DFT results

According to PBEsol, SrLu₂F₈ (space group C2/m, No. 12) has a strong-absorption onset (α = 10 μm⁻¹) of 7.843 eV, a 589 nm reflectivity of 6.019 %, a RI at 589 nm of 1.650, an extinction coefficient κ (λ = 589 nm) of 0.000, a RI at 193 nm of 1.850 and an extinction coefficient κ (λ = 193 nm) of 0.000.
At the HSE06 level, NaCuCd4In2S8 (space group Amm2) shows a strong-absorption onset (α = 10 μm⁻¹) of 2.874 eV, a 589 nm reflectivity of 22.50 %, a RI at 589 nm of 2.785, an extinction coefficient κ (λ = 589 nm) of 0.218, a RI at 193 nm of 2.722 and an extinction coefficient κ (λ = 193 nm) of 1.297.
At the r2SCAN level, UMnO₄ (space group Imma, No. 74) shows a strong-absorption onset (α = 10 μm⁻¹) of 1.317 eV, a 589 nm reflectivity of 16.05 %, a RI at 589 nm of 2.131, an extinction coefficient κ (λ = 589 nm) of 0.593, a RI at 193 nm of 2.031 and an extinction coefficient κ (λ = 193 nm) of 1.109.
At the B1WC level, Lu₄Te₃S₂O₂ (space group C2, No. 5) (remark: doubtful: the k-mesh, or the interpolation on it, may be too coarse) shows a strong-absorption onset (α = 10 μm⁻¹) of 1.909 eV, a 589 nm reflectivity of 38.82 %, a RI at 589 nm of 3.707 and an extinction coefficient κ (λ = 589 nm) of 1.442.
According to LDA, ZrTiO4 (space group Pmc21) has a strong-absorption onset (α = 10 μm⁻¹) of 3.340 eV, a 589 nm reflectivity of 19.33 %, a RI at 589 nm of 2.569, an extinction coefficient κ (λ = 589 nm) of 0.000, a RI at 193 nm of 2.362 and an extinction coefficient κ (λ = 193 nm) of 1.246. In experiments on ZrTiO4 (Pbcn), the refractive index is 2.2 (film, at 500 nm).
According to evGW0@r²SCAN, Ag4SiGeS6 (space group Cm) has a strong-absorption onset (α = 10 μm⁻¹) of 2.938 eV, a 589 nm reflectivity of 20.47 %, a RI at 589 nm of 2.652, an extinction coefficient κ (λ = 589 nm) of 0.000, a RI at 193 nm of 2.539 and an extinction coefficient κ (λ = 193 nm) of 1.469.
According to evGW@r²SCAN, Li₅AgO₄ (space group C2/m, No. 12) has a strong-absorption onset (α = 10 μm⁻¹) of 5.181 eV, a 589 nm reflectivity of 9.226 %, a RI at 589 nm of 1.873, an extinction coefficient κ (λ = 589 nm) of 0.000, a RI at 193 nm of 1.785 and an extinction coefficient κ (λ = 193 nm) of 0.979.
At the r2SCAN level, Mg₄Te₃SO₁₆ (space group P4̄3m, No. 215) shows a strong-absorption onset (α = 10 μm⁻¹) of 4.769 eV, a 589 nm reflectivity of 3.510 %, a RI at 589 nm of 1.461, an extinction coefficient κ (λ = 589 nm) of 0.000, a RI at 193 nm of 1.331 and an extinction coefficient κ (λ = 193 nm) of 0.012.
At the PBEsol level, CdBiAsO₅ (space group P1̄, No. 2) shows a strong-absorption onset (α = 10 μm⁻¹) of 3.644 eV, a 589 nm reflectivity of 15.72 %, a RI at 589 nm of 2.314, an extinction coefficient κ (λ = 589 nm) of 0.000, a RI at 193 nm of 1.869 and an extinction coefficient κ (λ = 193 nm) of 1.131.
At the r2SCAN level, ordered SrTe₀.₅Se₂.₅ (space group Cmm2, No. 35) shows a strong-absorption onset (α = 10 μm⁻¹) of 2.060 eV, a 589 nm reflectivity of 34.90 %, a RI at 589 nm of 3.821, an extinction coefficient κ (λ = 589 nm) of 0.486, a RI at 193 nm of 1.805 and an extinction coefficient κ (λ = 193 nm) of 1.807.
At the LAK level, ordered PbSe₀.₃₇₅Te₀.₆₂₅ (space group P2/m, No. 10) shows a strong-absorption onset (α = 10 μm⁻¹) of 1.750 eV, a 589 nm reflectivity of 58.09 %, a RI at 589 nm of 6.586, an extinction coefficient κ (λ = 589 nm) of 2.304, a RI at 193 nm of 1.022 and an extinction coefficient κ (λ = 193 nm) of 0.965.
At the B1WC level, Lu₄Te₃O₄ (space group C2/m, No. 12) (remark: doubtful: the k-mesh, or the interpolation on it, may be too coarse) shows a strong-absorption onset (α = 10 μm⁻¹) of 1.384 eV, a 589 nm reflectivity of 39.96 %, a RI at 589 nm of 1.288 and an extinction coefficient κ (λ = 589 nm) of 1.829.
According to Hartree-Fock, CdMgZn₃O₅ (space group P1, No. 1) has a strong-absorption onset (α = 10 μm⁻¹) of 10.86 eV, a 589 nm reflectivity of 4.394 %, a RI at 589 nm of 1.530, an extinction coefficient κ (λ = 589 nm) of 0.000, a RI at 193 nm of 1.590 and an extinction coefficient κ (λ = 193 nm) of 0.000.
According to r2SCAN, NaMg₂InSe₄ (space group Ama2, No. 40) has a strong-absorption onset (α = 10 μm⁻¹) of 3.158 eV, a 589 nm reflectivity of 17.15 %, a RI at 589 nm of 2.408, an extinction coefficient κ (λ = 589 nm) of 0.102, a RI at 193 nm of 2.234 and an extinction coefficient κ (λ = 193 nm) of 1.619.
At the PBEsol level, Ca_{Zn} in B4 zinc oxide (1 of 18 replaced) shows a strong-absorption onset (α = 10 μm⁻¹) of 2.377 eV, a 589 nm reflectivity of 14.44 %, a RI at 589 nm of 2.172, an extinction coefficient κ (λ = 589 nm) of 0.305, a RI at 193 nm of 2.165 and an extinction coefficient κ (λ = 193 nm) of 0.633.
At the HSE06+D3(BJ) level, HfTi₂S₆ (space group C2/m, No. 12) shows a strong-absorption onset (α = 10 μm⁻¹) of 1.734 eV, a 589 nm reflectivity of 38.71 %, a RI at 589 nm of 4.032, an extinction coefficient κ (λ = 589 nm) of 0.997, a RI at 193 nm of 1.873 and an extinction coefficient κ (λ = 193 nm) of 1.662.
According to PBEsol, LiCu3Cl4 (space group I-42m) has a strong-absorption onset (α = 10 μm⁻¹) of 3.510 eV, a 589 nm reflectivity of 13.94 %, a RI at 589 nm of 2.179, an extinction coefficient κ (λ = 589 nm) of 0.147, a RI at 193 nm of 2.089 and an extinction coefficient κ (λ = 193 nm) of 0.846.
According to r2SCAN, Ca2MgS3 (space group Immm) has a strong-absorption onset (α = 10 μm⁻¹) of 4.138 eV, a 589 nm reflectivity of 16.10 %, a RI at 589 nm of 2.340, an extinction coefficient κ (λ = 589 nm) of 0.000, a RI at 193 nm of 2.617 and an extinction coefficient κ (λ = 193 nm) of 1.348.
At the r2SCAN level, Ag₄Cd₂SiGeS₈ (space group Pm, No. 6) shows a strong-absorption onset (α = 10 μm⁻¹) of 3.118 eV, a 589 nm reflectivity of 21.18 %, a RI at 589 nm of 2.694, an extinction coefficient κ (λ = 589 nm) of 0.160, a RI at 193 nm of 2.274 and an extinction coefficient κ (λ = 193 nm) of 1.581.
At the TASK level, TlKS (space group Pnma) shows a strong-absorption onset (α = 10 μm⁻¹) of 3.816 eV, a 589 nm reflectivity of 14.32 %, a RI at 589 nm of 2.218, an extinction coefficient κ (λ = 589 nm) of 0.000, a RI at 193 nm of 1.519 and an extinction coefficient κ (λ = 193 nm) of 1.752.
According to mBJ, RhPSe (space group P213) has a strong-absorption onset (α = 10 μm⁻¹) of 2.024 eV, a 589 nm reflectivity of 50.53 %, a RI at 589 nm of 5.803, an extinction coefficient κ (λ = 589 nm) of 0.801, a RI at 193 nm of 1.521 and an extinction coefficient κ (λ = 193 nm) of 2.317.
At the PBEsol level, Li2ZnGeS4 (space group C2) shows a strong-absorption onset (α = 10 μm⁻¹) of 3.138 eV, a 589 nm reflectivity of 19.51 %, a RI at 589 nm of 2.582, an extinction coefficient κ (λ = 589 nm) of 0.000, a RI at 193 nm of 2.292 and an extinction coefficient κ (λ = 193 nm) of 1.722.
At the MS-PBEl level, S_{Te} in Na₃TeF (space group Pm3̄m, No. 221) (1 of 8 replaced) shows a strong-absorption onset (α = 10 μm⁻¹) of 4.072 eV, a 589 nm reflectivity of 12.03 %, a RI at 589 nm of 2.062 and an extinction coefficient κ (λ = 589 nm) of 0.000.
At the PBEsol level, scandium niobate (space group Cmcm, No. 63) shows a strong-absorption onset (α = 10 μm⁻¹) of 4.410 eV, a 589 nm reflectivity of 14.67 %, a RI at 589 nm of 2.242, an extinction coefficient κ (λ = 589 nm) of 0.000, a RI at 193 nm of 2.231 and an extinction coefficient κ (λ = 193 nm) of 1.369.